Calculated properties

Formula; Symmetry; Theory; ρ [g/cm^3]; Energy above the lowest-energy combination of other phases [meV per atom]; E_coh [eV/atom]
Mg₂Zr₅O₁₂; P1; DFT-r2SCAN; 5.26; 32; 7.02